compound	case	functional	result
the gas-phase protolysis Ru(EtCp)(dmpd) + HCl → Ru(EtCp)Cl + Hdmpd	Hdmpd: 2,4-dimethyl-1,3-pentadiene, dmpd: 2,4-dimethylpentadienyl	ωB97X-D3(BJ)	reacting Ru-C bond length in reactant 1 2.13 Å; Mayer bond order (MBO) of the reactive Ru–C bond in the first reactant 2.96; Hirshfeld charge of Ru in the first reactant 0.34 e; length of the reacting H–Cl bond in the second reactant 1.28 Å; Mayer bond index for the H-Cl bond that reacts in the second reactant 0.99
intermediate of the gas-phase ligand exchange Ru(C2H5)Cp(CO)2 + AlCl3 → Ru(C2H5)Cl(CO)2 + AlCpCl2	2S+1 = 1, both reactant-side and product-side bonds present	ωB97X-D3(BJ)	r_Ru–C (bond cleaved in the reaction) 2.62 Å; Ru-C MBO (bond broken on reaction) 0.46; r_Al–Cl (bond cleaved in the reaction) 2.19 Å; Al-Cl MBO (bond broken on reaction) 0.82; separation of the ruthenium and chlorine atoms between which the reaction forms a bond 2.48 Å; MBO of the Ru–Cl bond that forms in the reaction 0.45
gaseous RuCp2	-	PBE0-D3(BJ)	Ru-C bond length (central atom to ligand) 2.170 Å; intrinsic atomic orbital charge on the central Ru 0.59 e; q(Ru) of the central atom from Bader analysis 0.62 e
product complex of the gas-phase protolysis Ru(C2H5)Cp(CO)2 + N2H4 → Ru(NH2NH)(C2H5)(CO)2 + CpH	spin-zero state	ωB97X-D3(BJ)	r_Ru–C (bond cleaved in the reaction) 2.52 Å; Ru-C MBO (bond broken on reaction) 0.60; r_H–N (bond cleaved in the reaction) 2.54 Å; H-N MBO (bond broken on reaction) 0.00; separation of the ruthenium and nitrogen atoms between which the reaction forms a bond 2.05 Å; MBO of the Ru–N bond that forms in the reaction 1.15
gas-phase silylation Ru(EtCp)2 + SiH4 → Ru(EtCp)(SiH3) + EtCpH	EtCpH: 1-ethylcyclopentadiene	ωB97X-D3(BJ)	reacting Ru-C bond length in reactant 1 2.16 Å; Mayer bond order (MBO) of the reactive Ru–C bond in the first reactant 2.42; Hirshfeld charge of Ru in the first reactant 0.30 e; length of the reacting H–Si bond in the second reactant 1.48 Å; Mayer bond index for the H-Si bond that reacts in the second reactant 0.96
gas-phase insertion Ru(CH3)Cp(CO)2 + SiH2 → Ru(SiH2CH3)Cp(CO)2	-	ωB97X-D3(BJ)	reacting Ru-C bond length in reactant 1 2.12 Å; Mayer bond order (MBO) of the reactive Ru–C bond in the first reactant 0.94; Hirshfeld charge of Ru in the first reactant 0.33 e
transition state of the gas-phase reaction Ru(C2H5)Cp(CO)2 + SiCl(OSiH3)3 → RuCpCl(CO)2 + Si(OSiH3)3(CH2CH3)	singlet path, step 1 of 2; second reactant: a molecular model of a chloride; surface modeled: silica	ωB97X-D3(BJ)	r_Ru–C (bond cleaved in the reaction) 2.19 Å; Ru-C MBO (bond broken on reaction) 0.72; r_Si–Cl (bond cleaved in the reaction) 2.46 Å; Si-Cl MBO (bond broken on reaction) 0.56; separation of the ruthenium and chlorine atoms between which the reaction forms a bond 4.05 Å; MBO of the Ru–Cl bond that forms in the reaction 0.00
the gas-phase reaction RuCp2 + Si(NH2)4 → Ru(NHSi(NH2)3)Cp + CpH	second reactant: a molecular model of an amino group; surface modeled: silicon nitride	ωB97X-D3(BJ)	reacting Ru-C bond length in reactant 1 2.17 Å; Mayer bond order (MBO) of the reactive Ru–C bond in the first reactant 2.44; Hirshfeld charge of Ru in the first reactant 0.30 e; length of the reacting H–N bond in the second reactant 1.01 Å; Mayer bond index for the H-N bond that reacts in the second reactant 0.95
the gas-phase ligand exchange Ru(EtCp)(dmpd) + AlH3 → RuH(dmpd) + AlH2(EtCp)	dmpd: 2,4-dimethylpentadienyl	ωB97X-D3(BJ)	reacting Ru-C bond length in reactant 1 2.18 Å; Mayer bond order (MBO) of the reactive Ru–C bond in the first reactant 2.23; Hirshfeld charge of Ru in the first reactant 0.34 e; length of the reacting Al–H bond in the second reactant 1.59 Å; Mayer bond index for the Al-H bond that reacts in the second reactant 0.95; aluminum partial charge in reactant 2 (Hirshfeld scheme) 0.49 e
reactant complex of the gas-phase ligand exchange Ru(dmpd)2 + Al(CH3)3 → Ru(dmpd)(CH3) + Al(dmpd)(CH3)2	singlet; dmpd: 2,4-dimethylpentadienyl	ωB97X-D3(BJ)	r_Ru–C (bond cleaved in the reaction) 2.14 Å; Ru-C MBO (bond broken on reaction) 2.70; r_Al–C (bond cleaved in the reaction) 1.96 Å; Al-C MBO (bond broken on reaction) 1.07; separation of the ruthenium and carbon atoms between which the reaction forms a bond 4.91 Å; MBO of the Ru–C bond that forms in the reaction 0.00
intermediate of the gas-phase ligand exchange Ru(C2H5)Cp(CO)2 + Al(CH3)3 → Ru(CH3)Cp(CO)2 + Al(C2H5)(CH3)2	2S+1 = 1, both reactant-side and product-side bonds present	ωB97X-D3(BJ)	r_Ru–C (bond cleaved in the reaction) 2.18 Å; Ru-C MBO (bond broken on reaction) 0.76; r_Al–C (bond cleaved in the reaction) 2.08 Å; Al-C MBO (bond broken on reaction) 0.60; separation of the ruthenium and carbon atoms between which the reaction forms a bond 2.31 Å; MBO of the Ru–C bond that forms in the reaction 0.52
gas-phase reaction Ru(EtCp)(dmpd) + SiH(NH2)3 → RuH(dmpd) + Si(NH2)3(cyclo[C(CH2CH3)CHCHCHCH])	second reactant: a molecular model of a hydride on nitride; surface modeled: silicon nitride; dmpd: 2,4-dimethylpentadienyl	ωB97X-D3(BJ)	reacting Ru-C bond length in reactant 1 2.18 Å; Mayer bond order (MBO) of the reactive Ru–C bond in the first reactant 2.23; Hirshfeld charge of Ru in the first reactant 0.34 e; length of the reacting Si–H bond in the second reactant 1.49 Å; Mayer bond index for the Si-H bond that reacts in the second reactant 0.95; silicon partial charge in reactant 2 (Hirshfeld scheme) 0.42 e